Calculated properties

With r²SCAN's bands fitted to HSE06's (with spin-orbit coupling), we obtain for Ag3TaS4 in #215 a HSE06 band gap of the underlying bands, including spin–orbit coupling of 2.70 eV.

With r²SCAN's bands fitted to HSE06's (with spin-orbit coupling), we obtain for Ag2CdGeTe4 in #82 a HSE06 band gap of the underlying bands, including spin–orbit coupling of 0.61 eV.

Calculations on AgZn2InS4 in Pmn21 (temperature: 900, bands: hse06, carriers: holes, doping: 19) with r²SCAN's bands fitted to HSE06's (with spin-orbit coupling) yield a HSE06 band gap of the underlying bands, including spin–orbit coupling of 2.26 eV.

With r²SCAN's bands fitted to HSE06's (with spin-orbit coupling), we obtain for alpha-SnWO4 a HSE06 band gap of the underlying bands, including spin–orbit coupling of 2.31 eV.

With r²SCAN's bands fitted to HSE06's (with spin-orbit coupling), we obtain for BeSiSb2 in #122 a HSE06 band gap of the underlying bands, including spin–orbit coupling of 0.73 eV.

With r²SCAN's bands fitted to HSE06's (with spin-orbit coupling), we obtain for MgZnTeSe in #160 a HSE06 band gap of the underlying bands, including spin–orbit coupling of 2.19 eV.

With r²SCAN's bands fitted to HSE06's (with spin-orbit coupling), we obtain for Li2GeTe3 in #36 a HSE06 band gap of the underlying bands, including spin–orbit coupling of 1.28 eV.

Calculations on La2N2S in C2/c with r²SCAN's bands fitted to HSE06's (with spin-orbit coupling) yield a HSE06 band gap of the underlying bands, including spin–orbit coupling of 1.25 eV.

With r²SCAN's bands fitted to HSE06's (with spin-orbit coupling), we obtain for ordered GeSe0.75S0.25 in #2 a HSE06 band gap of the underlying bands, including spin–orbit coupling of 1.43 eV.

With r²SCAN's bands fitted to HSE06's (with spin-orbit coupling), we obtain for MgGa2SnN4 in #121 a HSE06 band gap of the underlying bands, including spin–orbit coupling of 2.44 eV.

Calculations on NaInSn2 in #19 with r²SCAN's bands fitted to HSE06's (with spin-orbit coupling) yield a HSE06 band gap of the underlying bands, including spin–orbit coupling of 0.45 eV.

Calculations on BaMg2O3 in #71 with r²SCAN's bands fitted to HSE06's (with spin-orbit coupling) yield a HSE06 band gap of the underlying bands, including spin–orbit coupling of 4.71 eV.